Within r²SCAN, a random alloy of CuAl0.125In0.875S2 (I-42d) is found to have a mixing energy of 4.0 meV/atom, an interaction parameter of 0.146 eV per shared site, a density of 4.61 g/cm³ and a volume above Vegard's law of 0.0 %.
A random alloy of Sn0.619Si0.381O2 (P42/mnm) was studied in r²SCAN, where its mixing energy equals 114.7 meV/atom, its interaction parameter equals 1.459 eV per shared site, its density equals 6.19 g/cm³ and its volume above Vegard's law equals 0.9 %.
Within r²SCAN+U, a random mixed crystal of LaV0.875Sc0.125O3 (P21/c, No. 14) is found to have a mixing energy of 3.5 meV/atom, an interaction parameter of 0.161 eV per shared site, a density of 6.40 g/cm³ and a volume above Vegard's law of 0.1 %.
Within r²SCAN, a random mixed crystal of Ga0.938Fe0.062P (F-43m, No. 216) is found to have a mixing energy of 9.7 meV/atom, an interaction parameter of 0.332 eV per shared site, a net spin moment of 0.00 μB/atom, a density of 4.10 g/cm³ and a volume above Vegard's law of 0.8 %.
A random mixed crystal of Y0.933Ru0.067N (Fm-3m, No. 225) was studied in r²SCAN, where its mixing energy equals 2.9 meV/atom, its interaction parameter equals 0.092 eV per shared site, its net spin moment equals 0.03 μB/atom, its density equals 6.04 g/cm³ and its volume above Vegard's law equals -0.4 %.
Within r²SCAN, a random mixed crystal of Ru0.25Ni0.75Si (P213, No. 198) (remark: Its Ni was calculated without spin, though such an ion may have a moment. In our three tests the state with spin was the lower, so these values may be a wrong state's) is found to have a mixing energy of -44.9 meV/atom, an interaction parameter of -0.479 eV per shared site, a density of 7.00 g/cm³ and a volume above Vegard's law of -0.2 %.
Within r²SCAN, a random alloy of ZrFeSi0.25P0.75 (Pnma) is found to have a mixing energy of -4.6 meV/atom, an interaction parameter of -0.073 eV per shared site, a net spin moment of 0.00 μB/atom, a density of 6.65 g/cm³ and a volume above Vegard's law of 0.0 %.
Within r²SCAN+rVV10, a random mixed crystal of InPSb (Sb fraction 0.111) (F-43m, No. 216) is found to have a mixing energy of 15.8 meV/atom, an interaction parameter of 0.321 eV per shared site, a density of 4.91 g/cm³ and a volume above Vegard's law of -0.2 %.
A random mixed crystal of In4.5Sc1.5WO12 (R-3, No. 148) was studied in r²SCAN, where its mixing energy equals 11.9 meV/atom, its interaction parameter equals 0.201 eV per shared site, its density equals 6.94 g/cm³ and its volume above Vegard's law equals 0.2 %.
Within r²SCAN, a random mixed crystal of SrHf0.625Zr0.375O3 (I4/mcm, No. 140) (remark: The cell didn't keep the structure that is given, since the atoms of one kind of site moved 0.35 Å together, so its values are those of a distorted form) is found to have a mixing energy of -3.9 meV/atom, an interaction parameter of -0.083 eV per shared site, a density of 6.79 g/cm³ and a volume above Vegard's law of 0.0 %.
A random mixed crystal of Cu2CdSi0.375Ge0.625S4 (Pmn21, No. 31) was studied in r²SCAN, where its mixing energy equals 0.8 meV/atom, its interaction parameter equals 0.026 eV per shared site, its density equals 4.50 g/cm³ and its volume above Vegard's law equals 0.0 %.
Within r²SCAN+rVV10, a random mixed crystal of Cd0.629Ge0.371Te (F-43m, No. 216) (remark: The cell didn't keep the structure that is given, since its atoms moved up to 1.2 Å from their sites and it was strained by 14%, so its values are those of a distorted form) is found to have a mixing energy of -26.6 meV/atom, an interaction parameter of -0.228 eV per shared site, a density of 5.79 g/cm³ and a volume above Vegard's law of -6.9 %.
Within r²SCAN, a random mixed crystal of Ni0.254Pd0.746 (Fm-3m, No. 225) is found to have a mixing energy of 7.6 meV/atom, an interaction parameter of 0.040 eV per shared site, a net spin moment of 0.49 μB/atom, a density of 11.12 g/cm³ and a volume above Vegard's law of 2.5 %.
A random mixed crystal of Gd0.625Sc0.375AlO3 (Pnma, No. 62) was studied in r²SCAN, where its mixing energy equals 29.4 meV/atom, its interaction parameter equals 0.627 eV per shared site, its density equals 6.30 g/cm³ and its volume above Vegard's law equals 0.7 %.
A random mixed crystal of SrMo0.5Cr0.5O4 (I41/a, No. 88) was studied in r²SCAN, where its mixing energy equals 4.7 meV/atom, its interaction parameter equals 0.113 eV per shared site, its density equals 4.37 g/cm³ and its volume above Vegard's law equals 0.3 %.
Within r²SCAN, a random alloy of GdAl0.625Ga0.375O3 (Pnma) is found to have a mixing energy of 6.3 meV/atom, an interaction parameter of 0.134 eV per shared site, a net spin moment of 0.00 μB/atom, a density of 7.71 g/cm³ and a volume above Vegard's law of 0.2 %.